Calculated properties

Crystal  Case  Method  Remark  Result
chlorine incorporated in place of oxygen in an amorphous oxide of In, Ga and Zn in the atomic ratio 1:2:1  charge -1, as a chloride ion, with two electrons trapped near it, with Cl bonded to In at 2.61 Å, In at 2.76 Å, In at 2.82 Å  r²SCAN  a learned potential made the glass; the ion has left its site, so it's more like an interstitial near a neutral vacancy  highest harmonic wavenumber of the defect's atoms, with the host held 224 cm-1; Bader charge of that Cl -0.68 e
F on O's site in amorphous In-Ga oxide (In:Ga = 2:1)  charge +1, as a fluoride ion, with F bonded to Ga at 1.88 Å, In at 2.47 Å  r²SCAN  a learned potential made the glass  highest harmonic wavenumber of the defect's atoms, with the host held 419 cm-1; Bader charge of that F -0.80 e
nitrogen incorporated in place of oxygen in an amorphous oxide of In, Ga and Zn in the atomic ratio 5:1:3  net defect charge -1, nitrogen as nitride, bound to gallium at 1.88 Å and to three indium atoms at 2.09, 2.12 and 2.18 Å  r²SCAN  a learned potential made the glass  highest harmonic wavenumber of the defect's atoms, with the host held 748 cm-1; Bader charge of that N -1.55 e
F at an interstitial site in amorphous In-Ga oxide (In:Ga = 1:1 at. ratio)  charge -1, as a fluoride ion, with F bonded to Ga at 2.02 Å, Ga at 2.06 Å, In at 2.40 Å  r²SCAN  a learned potential made the glass  highest harmonic wavenumber of the defect's atoms, with the host held 378 cm-1; Bader charge of that F -0.80 e
Cl on O's site in amorphous InGaZnO4 of low density (5.53 g/cm³)  charge -1, as a chloride ion, with two electrons trapped near it, with Cl bonded to In at 2.49 Å  r²SCAN  a learned potential made the glass; the ion has left its site, so it's more like an interstitial near a neutral vacancy; in a larger cell the conduction band may take its electrons  highest harmonic wavenumber of the defect's atoms, with the host held 256 cm-1; Bader charge of that Cl -0.71 e
Cl_O in amorphous Ga-Zn oxide (Ga:Zn = 1:2)  charge +1, as a chloride ion, with Cl bonded to Zn at 2.27 Å, Zn at 2.41 Å, Zn at 2.54 Å  r²SCAN  a learned potential made the glass  highest harmonic wavenumber of the defect's atoms, with the host held 266 cm-1; Bader charge of that Cl -0.64 e
N on O's site in amorphous In-Ga-Zn oxide (In:Ga:Zn = 10:1:1)  charge -1, as a nitride ion, with N bonded to Zn at 1.96 Å, In at 2.10 Å, In at 2.12 Å, In at 2.23 Å  r²SCAN  a learned potential made the glass  highest harmonic wavenumber of the defect's atoms, with the host held 610 cm-1; Bader charge of that N -1.49 e
one added water molecule (whole or as two hydroxyls) in amorphous In-Ga oxide (In:Ga = 3:1)  charge 0, as two hydroxyls, with O bonded to In at 2.17 Å, In at 2.21 Å, In at 2.23 Å, and O bonded to Ga at 1.86 Å, Ga at 2.17 Å  r²SCAN  a learned potential made the glass  highest harmonic wavenumber of the defect's atoms, with the host held 3333 cm-1; mean Bader charge of that O -1.30 e
nitrogen incorporated in place of oxygen in an amorphous oxide of In, Ga and Zn in the atomic ratio 2:1:3  net defect charge -1, nitrogen as nitride, bound to zinc at 2.01 Å and to three indium atoms at 2.10, 2.15 and 2.31 Å  r²SCAN  a learned potential made the glass  highest harmonic wavenumber of the defect's atoms, with the host held 607 cm-1; Bader charge of that N -1.47 e
F_O in amorphous In-Zn oxide (In:Zn = 1:5)  charge +1, as a fluoride ion, with F bonded to Zn at 2.03 Å, Zn at 2.07 Å, Zn at 2.17 Å, Zn at 2.38 Å  r²SCAN  a learned potential made the glass  highest harmonic wavenumber of the defect's atoms, with the host held 327 cm-1; Bader charge of that F -0.80 e
a-In2O3 + 1 H2O (incorporated molecularly or as 2 OH)  charge 0, as two hydroxyls, with O bonded to In at 2.15 Å, In at 2.17 Å, In at 2.19 Å, and O bonded to In at 2.14 Å, In at 2.17 Å  r²SCAN  a learned potential made the glass  highest harmonic wavenumber of the defect's atoms, with the host held 3424 cm-1; mean Bader charge of that O -1.29 e
fluorine incorporated in place of oxygen in an amorphous oxide of In, Ga and Zn in the atomic ratio 1:3:6  charge: +1, species: fluoride, F neighbors: Ga 1.89 Å, In 2.27 Å  r²SCAN  a learned potential made the glass  highest harmonic wavenumber of the defect's atoms, with the host held 408 cm-1; Bader charge of that F -0.78 e
O at an interstitial site in amorphous In-Zn oxide (In:Zn = 1:2 at. ratio)  charge -2, as an oxide ion, with O bonded to Zn at 2.08 Å, In at 2.14 Å, In at 2.20 Å, In at 2.39 Å  r²SCAN  a learned potential made the glass  highest harmonic wavenumber of the defect's atoms, with the host held 486 cm-1; Bader charge of that O -1.29 e
F on O's site in amorphous In-Ga-Zn oxide (In:Ga:Zn = 2:2:1)  charge +1, as a fluoride ion, with F bonded to Ga at 1.86 Å, In at 2.28 Å, In at 2.37 Å  r²SCAN  a learned potential made the glass  highest harmonic wavenumber of the defect's atoms, with the host held 489 cm-1; Bader charge of that F -0.79 e
F on O's site in amorphous In-Ga oxide (In:Ga = 1:5)  charge +1, as a fluoride ion, with F bonded to Ga at 1.89 Å, Ga at 2.04 Å, Ga at 2.17 Å  r²SCAN  a learned potential made the glass  highest harmonic wavenumber of the defect's atoms, with the host held 503 cm-1; Bader charge of that F -0.79 e
F_O in amorphous Ga-Zn oxide (Ga:Zn = 1:1)  charge: +1, species: fluoride, F neighbors: Zn 1.91 Å, Ga 2.05 Å  r²SCAN  a learned potential made the glass  highest harmonic wavenumber of the defect's atoms, with the host held 428 cm-1; Bader charge of that F -0.79 e
fluorine interstitial defect in amorphous In-Ga-Zn oxide of metal composition In:Ga:Zn = 2:1:2  charge state -1, F⁻ ion bound to Zn (2.07 Å), In (2.12 Å) and In (2.48 Å)  r²SCAN  a learned potential made the glass  highest harmonic wavenumber of the defect's atoms, with the host held 424 cm-1; Bader charge of that F -0.80 e
fluorine interstitial defect in amorphous In-Ga-Zn oxide of metal composition In:Ga:Zn = 4:2:3  charge -1, as a fluoride ion, with F bonded to In at 2.25 Å, In at 2.28 Å, Zn at 2.29 Å  r²SCAN  a learned potential made the glass  highest harmonic wavenumber of the defect's atoms, with the host held 309 cm-1; Bader charge of that F -0.81 e
F at an interstitial site in amorphous In-Zn oxide (In:Zn = 5:1 at. ratio)  q = -1, μ_3-fluoride, In–F = 2.19, 2.25, 2.34 Å  r²SCAN  a learned potential made the glass  highest harmonic wavenumber of the defect's atoms, with the host held 392 cm-1; Bader charge of that F -0.80 e
chlorine incorporated in place of oxygen in an amorphous oxide of In, Ga and Zn in the atomic ratio 3:2:1  charge -1, as a chloride ion, with two electrons trapped near it, with Cl bonded to Ga at 2.32 Å, Ga at 2.61 Å, In at 2.65 Å, In at 2.93 Å  r²SCAN  a learned potential made the glass  highest harmonic wavenumber of the defect's atoms, with the host held 264 cm-1; Bader charge of that Cl -0.67 e
nitrogen incorporated in place of oxygen in an amorphous oxide of In, Ga and Zn in the atomic ratio 1:1:2  net defect charge -1, nitrogen as nitride, bound to gallium at 1.87 Å and to three zinc atoms at 1.89, 1.95 and 2.00 Å  r²SCAN  a learned potential made the glass  highest harmonic wavenumber of the defect's atoms, with the host held 696 cm-1; Bader charge of that N -1.57 e
F on O's site in amorphous In-Ga-Zn oxide (In:Ga:Zn = 1:3:2)  charge -1, as a fluoride ion, with two electrons trapped near it, with F bonded to Zn at 2.12 Å, Zn at 2.19 Å, In at 2.35 Å  r²SCAN  a learned potential made the glass; the ion has left its site, so it's more like an interstitial near a neutral vacancy  highest harmonic wavenumber of the defect's atoms, with the host held 302 cm-1; Bader charge of that F -0.81 e
F on O's site in amorphous In-Ga oxide (In:Ga = 1:2)  charge +1, as a fluoride ion, with F bonded to Ga at 2.03 Å, In at 2.16 Å, In at 2.43 Å  r²SCAN  a learned potential made the glass  highest harmonic wavenumber of the defect's atoms, with the host held 408 cm-1; Bader charge of that F -0.80 e
H2O/2OH defect from one additional water molecule in amorphous In-Ga-Zn-O (cation composition 3:1:1)  charge 0, as two hydroxyls, with O bonded to Zn at 2.04 Å, Zn at 2.08 Å, Zn at 2.12 Å, and O bonded to Ga at 2.10 Å, In at 2.12 Å, Zn at 2.12 Å  r²SCAN  a learned potential made the glass  highest harmonic wavenumber of the defect's atoms, with the host held 3654 cm-1; mean Bader charge of that O -1.27 e